{"compound": "MnRhCuSn", "space_group": "F-43m", "system": "P = 15 GPa", "method": "PBE", "computed E_gap [eV]": 0.0}
{"compound": "HfIr2NiSi4", "space_group": "Pm", "system": "under biaxial strain of +1.6% in the (010) plane", "method": "PBE", "computed E_gap [eV]": 0.0}
{"compound": "Cd6S3Se2Te", "space_group": "P31m", "system": "under uniaxial strain of -3% in the [1-100] direction", "method": "PBE", "computed E_gap [eV]": 0.4}
{"compound": "Zr2HfO6", "space_group": "P-3m1", "method": "GW (G0W0@PBE)", "computed E_gap [eV]": 4.8}
{"compound": "Mo2SSe2Te", "space_group": "P3m1", "system": "P3m1 site ordering, fraction of unlike pairs = 23%", "method": "r2SCAN+rVV10", "computed E_gap [eV]": 0.6}
{"compound": "8H-zinc monosulfide", "system": "under uniaxial strain of -0.75% in the [0001] direction", "method": "PBE", "computed E_gap [eV]": 2.0, "experiment": "unstrained ZnS (8H, P63mc): band gap = 3.83 eV"}
{"compound": "TiMo3Se4Te4", "system": "two-dimensional (2D) nanosheet", "method": "PBE", "computed E_gap [eV]": 0.0}
{"compound": "Na3PAs2Br2", "space_group": "Fmm2", "method": "r2SCAN+rVV10", "computed E_gap [eV]": 0.8}